DFT results

Q: What does HSE06 give for FeCoGaSi (F-43m)?
A: The mean density of states in a window of roughly ±0.2 eV centred on E<sub>F</sub> is 0.332 states/eV per atom and the mean magnitude of the group velocity on the Fermi surface is 2.077 10⁵ m/s.

Task: estimate the r²SCAN result for a WPd<sub>8</sub>(110) slab (I4/mmm) (5.8 Å film).
Answer: mean density of states in a window of roughly ±0.2 eV centred on E<sub>F</sub> 0.665 states/eV per atom

Task: estimate the PBEsol+SOC result for a VPd(110) slab (P4/mmm) (7.5 Å film).
Answer: mean density of states in a window of roughly ±0.2 eV centred on E<sub>F</sub> 1.320 states/eV per atom, largest local spin magnetic moment μ<sub>spin</sub> 1.445 Bohr magnetons and highest atom-resolved orbital moment m<sub>L</sub> in absolute value 0.021 Bohr magnetons

Q: What does HSE06 give for the (010) surface of Hf5ZrRu6 (Cmmm) (20.5 Å film)?
A: The mean density of states in a window of roughly ±0.2 eV centred on E<sub>F</sub> is 0.281 states/eV per atom.

Q: What does HSE12 give for the (10-10) surface of Sc3RhGa3Si2 (P-62m) (11.3 Å film)?
A: The mean density of states in a window of roughly ±0.2 eV centred on E<sub>F</sub> is 0.275 states/eV per atom.

Q: What does r²SCAN give for an AgSn(110) slab (I4/m) (7.5 Å film)?
A: The mean density of states in a window of roughly ±0.2 eV centred on E<sub>F</sub> is 0.376 states/eV per atom.

Q: What does r2SCAN+D4+SOC give for In5N4P (R3m)?
A: The mean density of states in a window of roughly ±0.2 eV centred on E<sub>F</sub> is 0.060 states/eV per atom.

Q: What does PBEsol give for a NiCu<sub>3</sub>(11-20) slab (P-6m2) (7.5 Å film)?
A: The mean density of states in a window of roughly ±0.2 eV centred on E<sub>F</sub> is 0.627 states/eV per atom, the spin polarisation near the Fermi level is -22.68 % and the largest local spin magnetic moment μ<sub>spin</sub> is 0.472 Bohr magnetons.

Q: What does AM05 give for the (100) surface of Cr3Al4 (I4/mmm) (6.0 Å film) (remark: doubtful: the cells may be in different spin or electronic states, so their differences needn't come from the stated change)?
A: The mean density of states in a window of roughly ±0.2 eV centred on E<sub>F</sub> is 0.570 states/eV per atom and the spin polarisation near the Fermi level is -4.13 %.

Task: estimate the mBEEF result for a CoNi<sub>5</sub>(001) slab (P2/m) (18.0 Å film).
Answer: mean density of states in a window of roughly ±0.2 eV centred on E<sub>F</sub> 0.661 states/eV per atom, spin polarisation near the Fermi level -54.98 % and largest local spin magnetic moment μ<sub>spin</sub> 1.816 Bohr magnetons

Q: What does HISS give for Sr<sub>2</sub>Ca<sub>4</sub>La (P3m1)?
A: The mean density of states in a window of roughly ±0.2 eV centred on E<sub>F</sub> is 1.058 states/eV per atom.

Task: estimate the PBEsol result for a Hf<sub>3</sub>NiGe<sub>2</sub>(100) slab (Pnma) (15.9 Å film).
Answer: mean density of states in a window of roughly ±0.2 eV centred on E<sub>F</sub> 0.652 states/eV per atom